First-principles data

r2SCAN-D4/SMD//B3LYP-D4 predicts that the aqueous cleavage of the Si-N bond of Si(NH2)2(OH)-N(SiH3)2 (a cluster model of silicon nitride) by HF with HCl (3 further explicit waters, etchant at 1 mol/L, its parts already together, associative path) (remark: this method missed its lab check) has a Gibbs energy of the reactant complex relative to the separated reactants (25 °C) of -24.5 kJ/mol, a Gibbs energy of the first transition state relative to the separated reactants (Si-F forms and H transfer, 25 °C) of -10.2 kJ/mol, a Gibbs energy of the first intermediate relative to the separated reactants (adduct, 25 °C) of -44.1 kJ/mol, a Gibbs energy of the second intermediate relative to the separated reactants (adduct, 25 °C) of -94.3 kJ/mol, a Gibbs energy of the third transition state relative to the separated reactants (Si-O forms, 25 °C) of -82.6 kJ/mol and a Gibbs energy of the third intermediate relative to the separated reactants (adduct, 25 °C) of -100.4 kJ/mol. r²SCAN predicts that a Zn atom (bonded to 4 O; 3.95 Å from the defect) at an O vacancy with one H 4.3 Å away (charge +1; as H on metal; the missing O was bonded to 2 In and 1 Ga; the metals nearest to the vacant site are Ga at 1.9 Å, In at 2.4 Å, In at 2.9 Å, Zn at 3.3 Å and Zn at 4.0 Å) in InGaZnO<sub>4</sub> (amorphous, low density, 4.75 g/cm³) (remark: such values missed their lab check; a learned potential made the glass) has a quadrupole coupling C_Q of ⁶⁷Zn of 18.2 MHz and a field-gradient asymmetry η of 0.77. r2SCAN+rVV10 predicts that the reaction O-H* + BCl3 + pyridine → O-BCl2* + pyridine·HCl (first ligand exchange) on SiO<sub>2</sub>(101) (α-cristobalite, 4.9 single silanols/nm²) (lateral cell size 1.63 nm²) has a length of the new B-O bond in the product of 1.33 Å. r2SCAN ΔSCF on HSE06 geometries predicts that an O atom (bonded to 3 Al at 1.75 to 1.89 Å; 1.9 Å from the defect's centre; 3.0 Å into the amorphous Al2O3 from the interface at the Ga face (0001) of Al0.25Ga0.75N) at an O vacancy (charge +2; 2.7 Å into the amorphous Al2O3 from the interface at the Ga face (0001) of Al0.25Ga0.75N) in a stack of Al<sub>2</sub>O<sub>3</sub> layer on the (0001) surface of Al<sub>0.25</sub>Ga<sub>0.75</sub>N (remark: atoms' shifts narrowly missed their lab check; one small model of the interface; the glass has partly ordered) has a core-level O 1s binding-energy shift (relative to the same atom without the defect) of 1.84 eV. transition-state theory on PBEsol with r2SCAN+rVV10's prefactor gives Au/Cu(110) (single adatom, 3% biaxial compression) (remark: not checked against measurements; the prefactor is assumed, and may be tenfold off) a rate per path of exchange with a surface atom (25 °C) of 9.3e+07 s⁻¹, a rate per path of exchange with a surface atom (100 °C) of 6.6e+08 s⁻¹, a rate per path of exchange with a surface atom (250 °C) of 6.1e+09 s⁻¹ and a rate per path of exchange with a surface atom (400 °C) of 2.1e+10 s⁻¹. PBEsol on r2SCAN+rVV10 geometries gives a free-standing (010) slab of polar orthorhombic (Pca21) ZrO<sub>2</sub> with 6 cation layers (polar axis c, 2×1 cell, bare, doped with 2 N for O and 1 O vacancy per 54 Å² cell, dopants in the second cation layer) (remark: not checked against measurements; the doped film is only metastable) a solution energy (taking up NH3 and giving off H2O) of 2.329 eV per N and a change on doping in the vacuum-level step (face near the dopants minus far face) of -0.24 eV. PBEsol ΔSCF on HSE06 geometries predicts that a Si atom (bonded to 4 O at 1.61 to 1.66 Å; 3.1 Å from the defect's centre; 2.0 Å into the amorphous SiO2 from the interface) at a Si dangling bond (backed by three C) (charge -1; 0.2 Å into the 4H-SiC from the interface) in a stack of SiO2 on 4H-SiC(1-100) (remark: atoms' shifts narrowly missed their lab check; one small model of the interface; the frozen core made Si's shifts 12% too large in test molecules) has a core-level Si 2p binding-energy shift (relative to the same atom without the defect) of -0.77 eV, an initial-state part of the Si 2p shift (relative to the same atom without the defect) of -0.53 eV and a final-state (screening) part of the Si 2p shift (relative to the same atom without the defect) of -0.24 eV. B3LYP-D4/C-PCM predicts that the second transition state in the aqueous cleavage of the Ge-O bond of Ge(OH)3-OSiH3 (a cluster model of SiGe's oxide) by OH⁻ (no further explicit waters, etchant at 1 mol/L, associative path; at this point: Ge-O breaks) has a Ge-O distance (bond to the leaving group) of 2.638 Å and a magnitude of the imaginary frequency of 107 cm-1. r²SCAN predicts that interstitial C in 3C-SiC (F-43m) (net spin 0 μB at charge +2 and 1 μB at charge +1) (remark: the carrier changes its orbital on the way; from an extrapolated curve; such barriers missed their lab check, and real ones can be far lower) has a classical capture barrier from the configuration-coordinate curves (electron capture at charge +2) of 0.12 eV. r²SCAN predicts that a free-standing (100) slab, 1.91 nm thick, of OsSi (osmium monosilicide) (Pm-3m, No. 221) (atomic layers: 13, termination: Si on both faces) (remark: magnetic here, unlike the bulk, perhaps spuriously) has a relaxed interlayer spacing (layers 1 and 2 from the top) of 1.481 Å, a relaxed interlayer spacing (layers 2 and 3 from the top) of 1.441 Å and a relaxed interlayer spacing (layers 3 and 4 from the top) of 1.500 Å. r²SCAN predicts that an O vacancy near the monoclinic-HfO<sub>2</sub>(001)/amorphous-SiO<sub>2</sub> interface (2.2 Å into the amorphous SiO2 from interface 1, total charge 0, reaction: among the atoms of Si-Si + NH3, a step that breaks Si-Si and N-H and forms Hf-O, Hf-N, Hf-O, Si-O and Si-H) (remark: one path at one site in one model; a more direct path may be much lower; only H's modes are counted; not checked against measurements) has a zero-point correction to the forward barrier (with hydrogen) of -0.180 eV, a zero-point correction to the forward barrier (with deuterium) of -0.127 eV, a zero-point correction to the reverse barrier (with hydrogen) of -0.091 eV, a zero-point correction to the reverse barrier (with deuterium) of -0.065 eV, a zero-point correction to the reaction energy (with hydrogen) of -0.088 eV and a zero-point correction to the reaction energy (with deuterium) of -0.062 eV. r2SCAN+rVV10 gives rocksalt-structured GaN with 16.7% of its cation sites taken by Mg and 16.7% by Sn (stress-free, Ga<sub>32</sub>Mg<sub>8</sub>Sn<sub>8</sub>N<sub>48</sub> SQS supercell, one configuration) a volume per cation site of 19.87 Å³. r2SCAN+rVV10 predicts that a surface O atom (bonded to 2 Hf, and to Si of the adsorbate; level with the adsorbate-free surface's top heavy atom) beside intact adsorbed SiH3(NiPr2) on bare m-HfO<sub>2</sub>(-111) surface (θ = 0.76 nm⁻²) (remark: at best metastable, as a reacted form is lower) has a shortest bond length O-Hf of 2.06 Å, a longest bond length O-Hf of 2.13 Å and a bond length O-Si (to the adsorbate) of 1.78 Å. GGA-PBEsol predicts that O<sub>13</sub>Sn<sub>4</sub>Sr<sub>5</sub> (Cmc2<sub>1</sub>, No. 36) (remark: not checked against measurements) has a static dielectric constant (at 0 K) of 16.5. LAK on r2SCAN geometries predicts that an In atom (with a share of the trapped electrons; neighbours O at 2.12, 2.14, 2.16 and 2.42 Å; nearest metal Ga at 2.80 Å; 2.63 Å from the defect) at interstitial H (charge -1; as a hydroxyl; nearest metals Zn at 2.4 Å, Zn at 2.5 Å, In at 2.6 Å, Ga at 2.9 Å and Ga at 3.3 Å) in amorphous In-Ga-Zn-O (In:Ga:Zn = 2:3:1) (remark: such values missed their lab check, which had only other elements; a learned potential made the glass; metals trap two of the electrons, and in HSE06 such forms are almost never as stable as charge +1; includes a lasting rearrangement of the glass) has a quadrupole coupling C_Q of ¹¹⁵In of -163 MHz and a field-gradient asymmetry η of 0.23. rev-vdW-DF2 predicts that CH<sub>3</sub>NC(CH<sub>3</sub>)NCH<sub>2</sub> adsorbed on the Al-terminated Ni<sub>2</sub>Al<sub>3</sub>(10-11) surface (remark: this method missed its lab check) has an adsorption energy (negative if bound) of -4.07 eV and a formation energy (against CH4(g), NH3(g) and H2(g)) of 2.07 eV.